tetragonal Ag8Sc (I4/mmm, no. 139), (1 1 0) slab, 12.2 Å slab / PET-OMat-S (machine-learned potential) / specific surface energy: 0.74 J m-2